Calculated properties

compound & symmetry & case & functional & remark & result \\
\hline
Zn2SnO4 (P4122) with Ga on 6.25% of the Zn sites (1.5×10²¹ cm⁻³) & - & periodic array of neutral dopants, site beside 6 O, at the undoped r2SCAN lattice, site symmetry 2, no spin-orbit coupling & TASK on r2SCAN geometries & not checked against measurements; another form is close in energy, and other methods may prefer it & E$_{V}$(doped) − E$_{V}$(undoped) with the host cores aligned -0.094 eV; fraction of spectral weight preserved at the valence band edge 92 %; Ga character of the VBM 0.1 %; change in CBM energy due to doping, with the host atom cores as reference -0.172 eV; retained spectral weight at the conduction band minimum (CBM) 99 %; Ga contribution to the conduction band minimum 2.5 % \\
the reaction Zn(C2H5)2* → Zn(C2H5)* + C2H5* on Mo(110) precovered with 2.3 (Cp) per nm² & - & 1.75 nm² cell & r2SCAN+rVV10//rev-vdW-DF2 & the same calculation in rev-vdW-DF2 missed its lab check on clean surfaces' barriers; no saddle was found on the path; the clean surface's cell may differ in width & E$_{max}$(covered) − E$_{max}$(clean) along the proposed path, each referenced to the gas 0.18 eV \\
Al(Me-amd)Cl$_{2}$ surface species on Al/Ru-terminated RuAl(110) & - & Me-amd: N,N'-dimethylacetamidinate & optB88-vdW//rev-vdW-DF2 & the same calculation in rev-vdW-DF2 missed its lab check on binding energies & Gibbs free energy change on adsorption (harmonic) at 200 °C and 10 Pa -0.60 eV; Gibbs free energy change on adsorption (harmonic) at 300 °C and 10 Pa -0.28 eV; Gibbs free energy change on adsorption (harmonic) at 400 °C and 10 Pa 0.03 eV \\
α-cristobalite SiO$_{2}$(101) at a hydroxyl coverage of 4.9 nm⁻² (one OH per silanol Si) & - & reaction Sn-O-H* + SiH(NMe2)3 → Sn-O-SiH(NMe2)2* + HNMe2 (next cycle's ligand exchange; following O-H* + SnCl4 → O-SnCl3* + HCl and then O-SnCl3* + H2O → O-SnCl2(OH)* + HCl and then O-SnCl2(OH)* + H2O → O-SnCl(OH)2* + HCl and then O-SnCl(OH)2* + H2O → O-Sn(OH)3* + HCl; the grafted Sn is bonded to one O and one OH of the surface), 1.63 nm² cell & transition-state theory on rev-vdW-DF2//r2SCAN+rVV10 & r2SCAN+rVV10 missed its lab check on barriers; a lower path may exist; the barrier may be largely the molecule's release from another site; the starting surface has a lower form & base-10 logarithm of the forward reaction rate constant (s⁻¹) from the adsorbed complex at 100 °C 6.0; base-10 logarithm of the forward reaction rate constant (s⁻¹) from the adsorbed complex at 200 °C 7.5; base-10 logarithm of the forward reaction rate constant (s⁻¹) from the adsorbed complex at 300 °C 8.4; base-10 logarithm of the forward reaction rate constant (s⁻¹) from the adsorbed complex at 400 °C 9.1 \\
hexagonal lanthanum oxide & - & C$_{La}$, charge +1, at a 4-fold site of O, 4-fold site of O and a 4-fold site of O, C1 symmetry, local vibrational mode: the highest of 6 & r²SCAN & its lab check passed, but had no case like this; the structure may be metastable in r2SCAN & harmonic frequency 1349 cm^-1; harmonic LVM frequency (defect carbon as ¹³C instead of ¹²C) 1309 cm^-1 \\
V_O+H near the interface of the HfO$_{2}$/SiO$_{2}$/Si(001) stack (model 2) & - & 0.0 Å into the Si from interface 1, the upper (001) face of Si against SiO2 & HSE06 & one site in one model & total spin magnetic moment (q = 0) 1 μ_B; length of the shortest bond formed by the H atom, with Si, charge state 0 1.493 Å; atomic charge of H in the intrinsic atomic orbital basis, charge state 0 -0.14 e; highest Hirshfeld atomic spin density, on Si, q = 0 0.47 μ_B \\
ScAl7N8 & Cm & interstitial Pd, an ordered alloy, in the growth that favours it most, with chemical potentials relative to the elements of -0.13 eV for Pd & r2SCAN with HSE06 band edges & a lower state may be missing; the host itself is unstable; the chemical potentials are unsure; an unsure finite-size correction; not checked against measurements & ΔE$_{f}$(q = +4) with the Fermi energy at the VBM 0.94 eV; ΔE$_{f}$(q = +3) with the Fermi energy at the VBM 1.48 eV; ΔE$_{f}$(q = +2) with the Fermi energy at the VBM 2.06 eV; ΔE$_{f}$(q = -4) with the Fermi energy at the VBM 27.39 eV \\
initially bare Si(100), with buckled dimers (p(2×2)), then modified (added HBr: 0.8 per nm²) & - & recoil ejection of H from the surface, kick along the outward normal to the H atom, which has 1 H-Si bond to the surface and lies 0.63 Å below the highest atom, 1.18 nm² cell at 0 K & RPBE on r2SCAN geometries & the same calculation in r2SCAN missed its lab check on differences between elements' cohesive energies & unrelaxed binding energy of H (cost of removal as a neutral atom, all atoms fixed) 3.32 eV \\
m-zirconia & - & Ge$_{Zr}$-Y$_{Zr}$ pair, charge 0, spin 1/2, about C1 symmetry, nucleus: O with 1 Ge at 1.87 Å, 1 Zr at 2.19 Å and 1 Y at 2.59 Å, 2.2 Å from the atom with the most spin & PBEsol on HSE06 geometries & a lower, rearranged state exists & ¹⁷O hyperfine coupling (A$_{xx}$ + A$_{yy}$ + A$_{zz}$)/3 -33.6 MHz; uniaxial hyperfine constant b of the oxygen-17 nucleus (A∥ = a + 2b) -62.3 MHz; ¹⁷O C$_{Q}$ 7.34 MHz; spin-up minus spin-down electron count in the atom's Voronoi cell 0.407 electrons \\
gaseous SnMe3(OSiMe3) & - & name: trimethyl(trimethylsiloxo)tin & G0W0@ωB97X-D3(BJ)//ωB97X-D3(BJ) & not checked against measurements & binding energy of the occupied level numbered 8 from the HOMO, degenerate sets counted once 14.0 eV; binding energy of the occupied level numbered 9 from the HOMO, degenerate sets counted once 14.3 eV; binding energy of the occupied level numbered 10 from the HOMO, degenerate sets counted once 14.7 eV; binding energy of the occupied level numbered 11 from the HOMO, degenerate sets counted once 16.4 eV; binding energy of the occupied level numbered 12 from the HOMO, degenerate sets counted once 21.9 eV; binding energy of the occupied level numbered 13 from the HOMO, degenerate sets counted once 22.6 eV \\
the reaction Ni(CH2CHCH2)2* → Ni(CH2CHCH2)(CH2CHCH)* + H* on Si-terminated NiSi2(111) precovered with 7.8 H per nm² & - & 1.15 nm² cell & harmonic transition-state theory on rev-vdW-DF2 & this method missed its lab check on clean surfaces' barriers; the barrier may be too high, as the path starts above the reactants' lowest state; the layer rearranges into a higher form than its reference, and a lower one may exist; may be too fast, as any rise to the separated fragments isn't counted & common logarithm of the reaction probability per surface collision from the gas phase at 300 °C, layer blocking not included -6.0 \\
β-Si3N4 & P63/m & vacancy of N next to interstitial H, on the N site with 3 Si neighbours at a mean 1.74 Å, net spin 0 μB at charge 0 and 1 μB at charge -1, in a metastable form at charge 0 & HISS & one charge is never the lowest (negative U); one vibration describes it poorly; such values missed their lab check & Huang–Rhys S of the final charge state 0 after a vertical transition at the geometry of charge state -1 30; effective phonon energy at charge 0, 0/-1 configuration coordinate 50 meV; Huang–Rhys S of the final charge state -1 after a vertical transition at the geometry of charge state 0 30; effective phonon energy at charge -1, 0/-1 configuration coordinate 44 meV; emission FWHM at 0 K for hole capture in charge state -1 0.57 eV \\
hydroxylated monoclinic HfO2(-111), with 2.3 terminal OH and 2.3 bridging OH per nm² & - & band of the Hf-O stretch of OH bonded to two Hf (the lower in wavenumber of 2 such; one mode per cell) at the reacting site after the step O-H* + HfCl4 → O-HfCl3* + HCl, 1.3 nm² cell & r2SCAN+rVV10 & such values missed their lab check in r2SCAN+rVV10; the product may have lower forms; less sure, as it couples to atoms that were held & harmonic vibrational frequency 437 cm^-1; harmonic wavenumber ν̃ of the deuterated analogue (D instead of H) 424 cm^-1 \\
HfZrO4 & Pc & C on O's site next to Mg on Hf's site, polar orthorhombic phase, Hf and Zr in alternate (001) planes, charge -2, on the O site with 2 Hf at 2.04 to 2.14 Å and 1 Zr at 2.17 Å & r²SCAN & such values missed their lab check & initial-state ΔBE(O 1s) vs. defect-free crystal (single atom at r = 1.4 Å from defect center) 0.70 eV; initial-state ΔBE(O 1s) vs. defect-free crystal (single atom at r = 2.3 Å from defect center) -0.79 eV; initial-state ΔBE(O 1s) vs. defect-free crystal (single atom at r = 2.4 Å from defect center) -0.69 eV; initial-state ΔBE(O 1s) vs. defect-free crystal (single atom at r = 2.7 Å from defect center) -0.60 eV; initial-state ΔBE(O 1s) vs. defect-free crystal (single atom at r = 2.9 Å from defect center) -0.59 eV; initial-state ΔBE(O 1s) vs. defect-free crystal (single atom at r = 3.0 Å from defect center) -0.69 eV \\
elementary step CH$_{3}$OH* → CH$_{3}$* + OH* over Ir(111) in the presence of 7.8 preadsorbed CO species per nm² & - & 1.03 nm² cell & rev-vdW-DF2 & the layer rearranges into a higher form than its reference, and a lower one may exist; a lower path, on which other bonds change too, may exist & length of the breaking C-O bond in the transition state 2.26 Å; abs(ν$_{imag}$) at the TS, rigid slab 471 cm^-1; q$_{Bader}$(ads) at the TS -0.16 e; ZPE difference between transition state and initial state -0.13 eV \\
Si–Si bond rupture in aqueous medium with NH$_{2}$O⁻ as the etching species (silicon represented by the cluster Si(SiH$_{3}$)$_{3}$–SiH$_{3}$) & - & 3 further explicit waters, etchant at 1 mol/L, associative path & r2SCAN-D4/SMD//B3LYP-D4 & this method missed its lab check & free energy of the pre-reaction complex with respect to the isolated reactants at 25 °C 27.6 kJ mol⁻¹; G(TS1) − G(separated reactants) for Si–O formation at 25 °C 36.8 kJ mol⁻¹; Gibbs free energy of the first intermediate (adduct) relative to the separated reactants at 25 °C 23.3 kJ mol⁻¹; ΔG$_{TS2}$ (Si-Si breaking, T = 25 °C, relative to the free reactants) 93.6 kJ mol⁻¹; ΔG(separated reactants → Int2) at 25 °C, with the bond cleaved and a new substituent on the central atom 75.2 kJ mol⁻¹; ΔG(separated reactants → H-transfer TS3) at 25 °C 89.1 kJ mol⁻¹ \\
cubic scandium oxide & - & Ru$_{Sc}$, on the 8a site with 6 O neighbours at a mean 2.12 Å & DD-RSH-CAM & less sure for a partly filled d or f shell; a charge may not be stable; an unsure finite-size correction; the host's gap may be too wide & (4−/5−) charge transition level above the VBM 7.14 eV; (4−/5−) charge transition level below the CBM 0.14 eV \\
zinc oxide & - & Pd$_{Zn}$, charge -1, spin 1/2, about Cs symmetry, nucleus: Pd with 3 O at 2.10 to 2.31 Å, part of the defect and with the most spin & PBEsol on HSE06 geometries & transition-metal guests' couplings missed their lab check; the orbital term is left out, and may be large & ¹⁰⁵Pd isotropic hyperfine parameter a -81.2 MHz; anisotropic hyperfine parameter b for ¹⁰⁵Pd (A∥ = a + 2b) 30.9 MHz \\
rhodium & No. 225 & [1$\bar{1}$2]-oriented step edge on the (110) face, unreconstructed, one layer high, from the vicinal (11 9 -1) surface with terraces 10.9 Å wide & r2SCAN+rVV10 on rescaled PBEsol geometries & this method missed its lab check; run without spin, though a magnetic state lies lower & energy to form one repeat length of step edge 298 meV; step energy per unit length 64.2 meV/Å \\
clean rutile TiO$_{2}$ (110) surface & - & ordered monolayer of the phosphonic acid C10H6F17O3P (R-PO(OH)2 → RPO3H* + H*, R = 1H,1H,2H,2H-perfluorodecyl, H* on a surface anion), 2.09 molecules per nm², 2 per cell & rev-vdW-DF2 & this kind of calculation missed its lab check; sensitive to the slab's thickness; such tilts were far too large & mean θ$_{tilt}$ (tail axis to surface normal) 60 degrees \\
first-order saddle point on the gas-phase protolysis pathway from Si(CH$_{3}$)$_{4}$ + N$_{2}$H$_{4}$ to Si(CH$_{3}$)$_{3}$(NHNH$_{2}$) + CH$_{4}$ & - & singlet path & ωB97X-D3(BJ) & - & bond-breaking Si···C distance 2.49 Å; breaking-bond Si-C MBO 0.52; bond-breaking H···N distance 1.11 Å; breaking-bond H-N MBO 0.66; length of the developing silicon–nitrogen bond 1.90 Å; Mayer bond order (MBO) of the Si–N bond being formed 0.75 \\
gallium nitride & - & Fe$_{Ga}$-N$_{i}$ pair, in its lowest form at each charge & HSE06 & not checked against measurements & lowest principal value of the force dipole tensor at defect charge q = -1, Fermi level at the top of the valence band (positive when it dilates the crystal) 10.2 eV; median eigenvalue of P$_{ij}$ for q = -1 and E$_{F}$ = E$_{v}$ (positive = lattice expansion) 12.4 eV; largest principal value of the elastic dipole tensor in charge state -1 with the Fermi level at the VBM (positive for lattice expansion) 15.6 eV \\
B substituting for Si, plus added H, near the SiO$_{2}$/Si(001) interface in structural model 2 & - & 0.6 Å into the amorphous SiO2 from interface 1 & HSE06 & one site in one model; this method missed its lab check & isotropic Si-29 hyperfine coupling constant of the atom with the largest spin density, charge state +1 -178.1 MHz \\
BiSbTe$_{3}$ & No. 10 & P$_{Te}$, an ordered alloy, on the 2n site with 1 Sb + 2 Bi neighbours at a mean 3.04 Å, with the pure elements as reservoirs & r2SCAN+rVV10 with HSE06 band edges & an unsure finite-size correction; not checked against measurements & midgap formation energy 0.89 eV; stable charge state q at midgap E$_{F}$ -1 e \\